Calculated properties

Formula  System  Functional  Remark  Result
amorphous Al2O3 with 7.2 OH per nm²  bis(tert-butylimido)bis(dimethylamido)molybdenum adsorbed, 2.22 nm² cell  transition-state theory on rev-vdW-DF2//r2SCAN+rVV10  not checked against measurements; includes a surface proton's move; one patch of a glass that a learned potential made; the slab has a lower form  E_a(molecular desorption, 250 °C) in the Arrhenius rate law 1.25 eV; log10(k_des/s⁻¹) for molecular desorption at 150 °C 9.7; log10(k_des/s⁻¹) for molecular desorption at 250 °C 12.6
model Ru native oxide: disordered RuO2 overlayer on Ru(0001), 3.8 OH per nm²  HfCl4 adsorbed on a full inhibitor layer of acetylacetone (enol) (bound by Hacac + OH* → C5H7O2* + H2O; 2.5 per nm²), less one molecule per cell,, 1.57 nm² periodic slab model  transition-state theory on r2SCAN+rVV10  not checked against measurements; one patch of a glass that a learned potential made; with estimated vibrations  E_a(molecular desorption, 250 °C) in the Arrhenius rate law 2.10 eV; log10 of the frequency factor for molecular desorption in s⁻¹ at 250 °C 18.7; log10(k_des/s⁻¹) for molecular desorption at 150 °C -6.3; log10(k_des/s⁻¹) for molecular desorption at 250 °C -1.5; log10(k_des/s⁻¹) for molecular desorption at 350 °C 1.7
bare Ru(0001)  bis(cyclopentadienyl)ruthenium adsorbed on a full inhibitor layer of butanethiol (bound by BuSH → C4H9S* + ½ H2; 5.7 per nm²), 1.57 nm² cell  transition-state theory on optB88-vdW//r2SCAN+rVV10  not checked against measurements; with estimated vibrations  E_a(molecular desorption, 250 °C) in the Arrhenius rate law 0.64 eV; log10(k_des/s⁻¹) for molecular desorption at 150 °C 8.6; log10(k_des/s⁻¹) for molecular desorption at 250 °C 10.1; log10(k_des/s⁻¹) for molecular desorption at 350 °C 11.1
bare W(110)  HfCl4 adsorbed on a full inhibitor layer of benzaldehyde (bound by benzaldehyde → C7H5O* + ½ H2; 2.0 per nm²), 1.48 nm² cell  transition-state theory on r2SCAN+rVV10  not checked against measurements; the inhibitors move aside, over an unknown barrier; with estimated vibrations  E_a(molecular desorption, 250 °C) in the Arrhenius rate law 1.56 eV; log10 of the frequency factor for molecular desorption in s⁻¹ at 250 °C 18.3; log10(k_des/s⁻¹) for molecular desorption at 150 °C -0.2; log10(k_des/s⁻¹) for molecular desorption at 250 °C 3.3; log10(k_des/s⁻¹) for molecular desorption at 350 °C 5.7
amorphous SiO2 surface bearing 4.1 OH groups per nm²  tetrakis(dimethylamido)hafnium adsorbed on a full inhibitor layer of dichlorodimethylsilane (bound by SiMe2Cl2 + H* → SiC2H6Cl* + HCl; 2.8 per nm²), less one molecule per cell,, 1.45 nm² periodic slab model  transition-state theory on HSE06-D3(BJ)//r2SCAN+rVV10  not checked against measurements; one patch of a glass that a learned potential made; the slab has a lower form; with estimated vibrations  E_a(molecular desorption, 250 °C) in the Arrhenius rate law 0.80 eV; log10(k_des/s⁻¹) for molecular desorption at 150 °C 9.6; log10(k_des/s⁻¹) for molecular desorption at 250 °C 11.4; log10(k_des/s⁻¹) for molecular desorption at 350 °C 12.6
amorphous HfO2 surface bearing 6.7 OH groups per nm²  (cyclopentadienyl)tris(dimethylamido)hafnium adsorbed on a full inhibitor layer of ethanethiol (bound by EtSH + OH* → C2H5S* + H2O; 3.3 per nm²), less one molecule per cell,, 1.19 nm² periodic slab model  transition-state theory on HSE06-D3(BJ)//r2SCAN+rVV10  not checked against measurements; one patch of a glass that a learned potential made; with estimated vibrations  E_a(molecular desorption, 250 °C) in the Arrhenius rate law 1.35 eV; log10(k_des/s⁻¹) for molecular desorption at 150 °C 3.0; log10(k_des/s⁻¹) for molecular desorption at 250 °C 6.1; log10(k_des/s⁻¹) for molecular desorption at 350 °C 8.2
amorphous Ta2O5 surface bearing 4.7 OH groups per nm²  bis(cyclopentadienyl)ruthenium adsorbed, 1.27 nm² periodic slab model  transition-state theory on HSE06-D3(BJ)//r2SCAN+rVV10  not checked against measurements; one patch of a glass that a learned potential made; the slab has a lower form  E_a(molecular desorption, 250 °C) in the Arrhenius rate law 1.20 eV; log10(k_des/s⁻¹) for molecular desorption at 150 °C 2.4; log10(k_des/s⁻¹) for molecular desorption at 250 °C 5.2; log10(k_des/s⁻¹) for molecular desorption at 350 °C 7.0; log10(k_des/s⁻¹) for molecular desorption at 450 °C 8.3
amorphous Si3N4 with 4.3 NH2 and 4.3 NH per nm²  H2 adsorbed on a full inhibitor layer of CF3COOH (bound by CF3COOH + NH2* → C2O2F3* + NH3; 3.4 per nm²), 1.16 nm² cell  transition-state theory on optB88-vdW//r2SCAN+rVV10  r2SCAN+rVV10 missed its lab check on layers' densities and losses; one patch of a glass that a learned potential made; the slab has a lower form  E_a(molecular desorption, 250 °C) in the Arrhenius rate law 0.06 eV; log10(k_des/s⁻¹) for molecular desorption at 150 °C 11.8; log10(k_des/s⁻¹) for molecular desorption at 250 °C 12.0; log10(k_des/s⁻¹) for molecular desorption at 350 °C 12.1; log10(k_des/s⁻¹) for molecular desorption at 450 °C 12.1
pristine Mo(110)  MoO2Cl2 adsorbed on a full inhibitor layer of hexamethyldisilazane (bound by SiMe3(NHSiMe3) → SiC3H10N* + SiC3H9*; 1.3 per nm²), 1.54 nm² periodic slab model  transition-state theory on r2SCAN+rVV10  not checked against measurements; the adsorbed precursor is ionized, so this holds only at about one per cell; with estimated vibrations  E_a(molecular desorption, 400 °C) in the Arrhenius rate law 0.46 eV; log10 of the frequency factor for molecular desorption in s⁻¹ at 400 °C 16.4; log10(k_des/s⁻¹) for molecular desorption at 250 °C 11.9; log10(k_des/s⁻¹) for molecular desorption at 400 °C 13.0
pristine Cu(111)  RuO4 adsorbed on a full inhibitor layer of pyridine (bound by pyridine → C5H4N* + ½ H2; 4.7 per nm²), less one molecule per cell,, 1.48 nm² periodic slab model  transition-state theory on r2SCAN+rVV10  not checked against measurements; with estimated vibrations  E_a(molecular desorption, 250 °C) in the Arrhenius rate law 3.62 eV; log10 of the frequency factor for molecular desorption in s⁻¹ at 250 °C 17.0; log10(k_des/s⁻¹) for molecular desorption at 150 °C -26.1; log10(k_des/s⁻¹) for molecular desorption at 250 °C -17.8; log10(k_des/s⁻¹) for molecular desorption at 350 °C -12.2
clean TiN (100) facet  (benzene)(1,3-cyclohexadiene)ruthenium adsorbed on a full inhibitor layer of bis(dimethylamino)dimethylsilane (bound by SiMe2(NMe2)2 → SiC4H12N* + C2H6N*; 1.1 per nm²), less one molecule per cell,, 1.78 nm² periodic slab model  transition-state theory on optB88-vdW//r2SCAN+rVV10  not checked against measurements; with estimated vibrations  E_a(molecular desorption, 250 °C) in the Arrhenius rate law 0.93 eV; log10(k_des/s⁻¹) for molecular desorption at 150 °C 6.8; log10(k_des/s⁻¹) for molecular desorption at 250 °C 8.9; log10(k_des/s⁻¹) for molecular desorption at 350 °C 10.3